| Crystal | Symmetry | Theory | Result |
|---|---|---|---|
| Na8CeSi6O18 | R-3m | r2SCAN with spin–orbit coupling | spin-orbit-induced spin splitting in the valence band 0.00 meV; α (VB spin splitting) 0.00 eV Å; conduction-electron spin splitting 0.00 meV; CB spin-splitting coefficient α 0.00 eV Å |
| Cs3SbO4 | Pnma | r2SCAN with spin–orbit coupling | spin-orbit-induced spin splitting in the valence band 0.00 meV; α (VB spin splitting) 0.00 eV Å; conduction-electron spin splitting 0.00 meV; CB spin-splitting coefficient α 0.00 eV Å |
| C13H10BrClN2PdS | P-1 | r2SCAN with spin–orbit coupling | spin-orbit-induced spin splitting in the valence band 0.00 meV; α (VB spin splitting) 0.00 eV Å; conduction-electron spin splitting 0.00 meV; CB spin-splitting coefficient α 0.00 eV Å |
| La2MgPdO6 | P21/c | r2SCAN with spin–orbit coupling | spin-orbit-induced spin splitting in the valence band 0.00 meV; α (VB spin splitting) 0.00 eV Å; conduction-electron spin splitting 0.00 meV; CB spin-splitting coefficient α 0.00 eV Å |
| aleksite (PbBi2Te2S2) | - | r2SCAN with spin–orbit coupling | spin-orbit-induced spin splitting in the valence band 0.00 meV; α (VB spin splitting) 0.00 eV Å; conduction-electron spin splitting 0.00 meV; CB spin-splitting coefficient α 0.00 eV Å |
| CsNaTiS3 | C2/c | r2SCAN with spin–orbit coupling | spin-orbit-induced spin splitting in the valence band 0.00 meV; α (VB spin splitting) 0.00 eV Å; conduction-electron spin splitting 0.00 meV; CB spin-splitting coefficient α 0.00 eV Å |
| RbAcPtO3 | C2/m | r2SCAN with spin–orbit coupling | spin-orbit-induced spin splitting in the valence band 0.00 meV; α (VB spin splitting) 0.00 eV Å; conduction-electron spin splitting 0.00 meV; CB spin-splitting coefficient α 0.00 eV Å |
| ordered Mg0.25Zn0.75F2 | Cm | r2SCAN with spin–orbit coupling | spin-orbit-induced spin splitting in the valence band 1 meV; conduction-electron spin splitting 0.00 meV |
| LaZnCl5 | C2/c | r2SCAN with spin–orbit coupling | spin-orbit-induced spin splitting in the valence band 0.00 meV; α (VB spin splitting) 0.00 eV Å; conduction-electron spin splitting 0.00 meV; CB spin-splitting coefficient α 0.00 eV Å |
| TlGeF3 | P21/m | r2SCAN with spin–orbit coupling | spin-orbit-induced spin splitting in the valence band 0.00 meV; α (VB spin splitting) 0.00 eV Å; conduction-electron spin splitting 0.00 meV; CB spin-splitting coefficient α 0.00 eV Å |
| Li9Mg3(PO4)4F3 | P63 | r2SCAN with spin–orbit coupling | spin-orbit-induced spin splitting in the valence band 0.00 meV; conduction-electron spin splitting 0.00 meV |
| Ra2CaC6O6N6 | R-3 | r2SCAN with spin–orbit coupling | spin-orbit-induced spin splitting in the valence band 0.00 meV; α (VB spin splitting) 0.00 eV Å; conduction-electron spin splitting 0.00 meV; CB spin-splitting coefficient α 0.00 eV Å |
| RbTlWS4 | P21/m | r2SCAN with spin–orbit coupling | spin-orbit-induced spin splitting in the valence band 0.00 meV; α (VB spin splitting) 0.00 eV Å; conduction-electron spin splitting 0.00 meV; CB spin-splitting coefficient α 0.00 eV Å |
| Ba2TeF2 | I4/mmm | r2SCAN with spin–orbit coupling | spin-orbit-induced spin splitting in the valence band 0.00 meV; α (VB spin splitting) 0.00 eV Å; conduction-electron spin splitting 0.00 meV; CB spin-splitting coefficient α 0.00 eV Å |
| TlIn5S8 | Cm | r2SCAN with spin–orbit coupling | spin-orbit-induced spin splitting in the valence band 6 meV; conduction-electron spin splitting 11 meV; CB spin-splitting coefficient α 0.19 eV Å |
| Na2U2SiO8F2 | I41/amd | r2SCAN with spin–orbit coupling | spin-orbit-induced spin splitting in the valence band 0.00 meV; α (VB spin splitting) 0.00 eV Å; conduction-electron spin splitting 0.00 meV; CB spin-splitting coefficient α 0.00 eV Å |
| Na2ThSnSe4 | P2/m | r2SCAN with spin–orbit coupling | spin-orbit-induced spin splitting in the valence band 0.00 meV; α (VB spin splitting) 0.00 eV Å; conduction-electron spin splitting 0.00 meV; CB spin-splitting coefficient α 0.00 eV Å |
| BBO | Imma | r2SCAN with spin–orbit coupling | spin-orbit-induced spin splitting in the valence band 0.00 meV; α (VB spin splitting) 0.00 eV Å; conduction-electron spin splitting 0.00 meV; CB spin-splitting coefficient α 0.00 eV Å |
| C16H28Cl2Pt | P-1 | r2SCAN with spin–orbit coupling | spin-orbit-induced spin splitting in the valence band 0.00 meV; α (VB spin splitting) 0.00 eV Å; conduction-electron spin splitting 0.00 meV; CB spin-splitting coefficient α 0.00 eV Å |
| C5H9CdClN2S3 | P-1 | r2SCAN with spin–orbit coupling | spin-orbit-induced spin splitting in the valence band 0.00 meV; α (VB spin splitting) 0.00 eV Å; conduction-electron spin splitting 0.00 meV; CB spin-splitting coefficient α 0.00 eV Å |
| Rb14Ba2O9 | P-3 | r2SCAN with spin–orbit coupling | spin-orbit-induced spin splitting in the valence band 0.00 meV; α (VB spin splitting) 0.00 eV Å; conduction-electron spin splitting 0.00 meV; CB spin-splitting coefficient α 0.00 eV Å |
| K2CuP3S9 | P21/c | r2SCAN with spin–orbit coupling | spin-orbit-induced spin splitting in the valence band 0.00 meV; α (VB spin splitting) 0.00 eV Å; conduction-electron spin splitting 0.00 meV; CB spin-splitting coefficient α 0.00 eV Å |
| BaMgSiSe4 | P21/m | r2SCAN with spin–orbit coupling | spin-orbit-induced spin splitting in the valence band 0.00 meV; α (VB spin splitting) 0.00 eV Å; conduction-electron spin splitting 0.00 meV; CB spin-splitting coefficient α 0.00 eV Å |
| C9H7AgN2 | P21 | r2SCAN with spin–orbit coupling | spin-orbit-induced spin splitting in the valence band 7 meV; conduction-electron spin splitting 0.00 meV |
| Li2SrHfCl8 | P-1 | r2SCAN with spin–orbit coupling | spin-orbit-induced spin splitting in the valence band 0.00 meV; α (VB spin splitting) 0.00 eV Å; conduction-electron spin splitting 0.00 meV; CB spin-splitting coefficient α 0.00 eV Å |
| cesium antimony bromide | P-3m1 | r2SCAN with spin–orbit coupling | spin-orbit-induced spin splitting in the valence band 0.00 meV; α (VB spin splitting) 0.00 eV Å; conduction-electron spin splitting 0.00 meV; CB spin-splitting coefficient α 0.00 eV Å |
| SrTh(BO3)2 | R-3 | r2SCAN with spin–orbit coupling | spin-orbit-induced spin splitting in the valence band 0.00 meV; α (VB spin splitting) 0.00 eV Å; conduction-electron spin splitting 0.00 meV; CB spin-splitting coefficient α 0.00 eV Å |
| magnesium hexafluorosilicate | R-3 | r2SCAN with spin–orbit coupling | spin-orbit-induced spin splitting in the valence band 0.00 meV; α (VB spin splitting) 0.00 eV Å; conduction-electron spin splitting 0.00 meV; CB spin-splitting coefficient α 0.00 eV Å |
| Zn(AsF6)F | Imma | r2SCAN with spin–orbit coupling | spin-orbit-induced spin splitting in the valence band 0.00 meV; α (VB spin splitting) 0.00 eV Å; conduction-electron spin splitting 0.00 meV; CB spin-splitting coefficient α 0.00 eV Å |
| Ca5Ta4O15 | P-3c1 | r2SCAN with spin–orbit coupling | spin-orbit-induced spin splitting in the valence band 0.00 meV; α (VB spin splitting) 0.00 eV Å; conduction-electron spin splitting 0.00 meV; CB spin-splitting coefficient α 0.00 eV Å |
| K2LiRhBr6 | P-3m1 | r2SCAN with spin–orbit coupling | spin-orbit-induced spin splitting in the valence band 0.00 meV; α (VB spin splitting) 0.00 eV Å; conduction-electron spin splitting 0.00 meV; CB spin-splitting coefficient α 0.00 eV Å |
| α-magnesium sulfate | - | r2SCAN with spin–orbit coupling | spin-orbit-induced spin splitting in the valence band 0.00 meV; α (VB spin splitting) 0.00 eV Å; conduction-electron spin splitting 0.00 meV; CB spin-splitting coefficient α 0.00 eV Å |